First-principles data

compound & symmetry & system & method & remark & result \\
\hline
Lu2N & R-3m & on the lattice of Y2N & rVV10 & - & average nearest-neighbour interatomic distance 2.436 Å; average distance from the Lu site to its 3 nearest neighbors 2.436 Å \\
tetragonal LiInSe$_2$ (lithium selenoindate) & P$\bar{4}$m2, tetragonal & cell parameters taken from LiGaSe$_2$ & r²SCAN & - & average nearest-neighbour interatomic distance 2.433 Å; average distance from the In site to its 4 nearest neighbors 2.539 Å \\
tetragonal RaAuSeF & P4/nmm, tetragonal & under biaxial strain of -1.5% in the (110) plane, other dimensions fixed & HSE & - & average nearest-neighbour interatomic distance 2.730 Å; shortest Ra–X distance (X in the first shell) 2.710 Å; distance from Ra to its farthest first-shell neighbor 2.710 Å \\
monoclinic Zn$_4$TeSeCl$_4$ & C2/m, monoclinic & - & r2SCAN+D3(BJ) & doubtful: the cells may differ in a second way, such as a distortion that only some of them made, so their differences needn't come from the stated change & average nearest-neighbour interatomic distance 2.428 Å \\
cubic Cs$_2$SrPbCl$_6$ & Fm$\bar{3}$m, cubic & cell parameters taken from Cs$_2$SrCdCl$_6$ & HSE & - & average nearest-neighbour interatomic distance 2.963 Å; average distance from the Pb site to its 6 nearest neighbors 2.751 Å \\
tetragonal Mo$_2$Ru & I4/mmm, tetragonal & cell parameters taken from Ta$_2$Ru & r²SCAN & - & average nearest-neighbour interatomic distance 2.734 Å; average distance from the Mo site to its 14 nearest neighbors 2.954 Å \\
rhombohedral Cu$_3$Sn$_2$S$_2$ & R$\bar{3}$m, rhombohedral & cell parameters taken from Pd$_3$Sn$_2$S$_2$ & r²SCAN & - & average nearest-neighbour interatomic distance 2.430 Å; average distance from the Cu site to its 2 nearest neighbors 2.246 Å \\
cubic boron monoarsenide & F$\bar{4}$3m, cubic & uniaxial ε_[110] = +1.6%, ε$_⊥$ = 0 & r²SCAN & - & average nearest-neighbour interatomic distance 2.076 Å; shortest As–X distance (X in the first shell) 2.076 Å; distance from As to its farthest first-shell neighbor 2.091 Å \\
trigonal Ti$_3$C$_2$N & P$\bar{3}$m1, trigonal & cell parameters taken from Zr$_3$C$_2$N & GGA-PBEsol & - & average nearest-neighbour interatomic distance 2.292 Å; average distance from the Ti site to its 6 nearest neighbors 2.318 Å \\
trigonal HfVSe$_3$Te & P3m1, trigonal & cell parameters taken from HfSnSe$_3$Te & rVV10 & - & average nearest-neighbour interatomic distance 2.709 Å; average distance from the V site to its 6 nearest neighbors 2.634 Å \\
orthorhombic MoAu & Pmmn, orthorhombic & cell parameters taken from TaAu & r²SCAN & - & average nearest-neighbour interatomic distance 2.785 Å; average distance from the Mo site to its 12 nearest neighbors 2.907 Å \\
trigonal ordered RuTa$_{0.5}$Nb$_{0.5}$N$_2$ & P3m1, trigonal & cell parameters taken from Ti$_2$TaNbN$_4$ & r²SCAN & - & average nearest-neighbour interatomic distance 1.956 Å; average distance from the Ru site to its 4 nearest neighbors 1.981 Å \\
monoclinic ordered AuGaSe$_{1.5}$S$_{0.5}$ & Pm, monoclinic & cell parameters taken from Au$_2$Al$_2$Se$_3$S & HSE06+D3 & - & average nearest-neighbour interatomic distance 2.367 Å; average distance from the Ga site to its 4 nearest neighbors 2.399 Å \\
Cd5OSe4 & I-4m2 & on the lattice of Cd5OS4 & HSE & - & average nearest-neighbour interatomic distance 2.448 Å; average distance from the Se site to its 4 nearest neighbors 2.560 Å \\
rock-salt CdS & Fm-3m & +1% biaxial strain in the (110) plane, other dimensions held & HSE & - & average nearest-neighbour interatomic distance 2.740 Å; shortest S–X distance (X in the first shell) 2.740 Å; distance from S to its farthest first-shell neighbor 2.754 Å \\
trigonal WTaN$_2$ & P3m1, trigonal & cell parameters taken from WMoN$_2$ & GGA-PBEsol & - & average nearest-neighbour interatomic distance 1.957 Å; average distance from the Ta site to its 4 nearest neighbors 2.042 Å \\
tetragonal Cs$_2$AgCl$_7$ & I4/mmm, tetragonal & uniaxial ε_[001] = +2.4%, ε$_⊥$ = 0 & r²SCAN & - & average nearest-neighbour interatomic distance 2.623 Å; shortest Cl–X distance (X in the first shell) 2.301 Å; distance from Cl to its farthest first-shell neighbor 2.323 Å \\
RbIn2ClBr2 & I4/mmm & on the lattice of KIn2ClBr2 & r²SCAN & - & average nearest-neighbour interatomic distance 3.230 Å; average distance from the Rb site to its 6 nearest neighbors 3.308 Å \\
trigonal Ti$_2$Ge$_3$C$_5$ & P3m1, trigonal & cell parameters taken from Ti$_2$Si$_3$C$_5$ & r²SCAN & - & average nearest-neighbour interatomic distance 1.938 Å; average distance from the Ge site to its 4 nearest neighbors 1.938 Å \\
tetragonal NiSi$_2$ (nickel disilicide) & I4/mcm, tetragonal & cell parameters taken from NiAl$_2$ & r²SCAN & - & average nearest-neighbour interatomic distance 2.476 Å; average distance from the Si site to its 15 nearest neighbors 2.853 Å \\
monoclinic Y$_2$C$_3$N$_6$ & C2/m, monoclinic & under biaxial strain of +2.4% in the (001) plane, other dimensions fixed & r²SCAN & - & average nearest-neighbour interatomic distance 1.431 Å; shortest N–X distance (X in the first shell) 1.212 Å; distance from N to its farthest first-shell neighbor 1.243 Å \\
orthorhombic Rb$_2$PbSb$_2$ & Ibam, orthorhombic & cell parameters taken from Cs$_2$PbSb$_2$ & r²SCAN & - & average nearest-neighbour interatomic distance 3.343 Å; average distance from the Rb site to its 8 nearest neighbors 4.031 Å \\
zinc-blende aluminum monophosphide & - & uniaxial ε_[110] = +2%, ε$_⊥$ = 0 & r²SCAN & - & average nearest-neighbour interatomic distance 2.378 Å; shortest P–X distance (X in the first shell) 2.378 Å; distance from P to its farthest first-shell neighbor 2.393 Å \\
In2Ga2AsP3 & P3m1 & on the lattice of In2Al2AsP3 & r²SCAN & - & average nearest-neighbour interatomic distance 2.446 Å; average distance from the Ga site to its 4 nearest neighbors 2.434 Å \\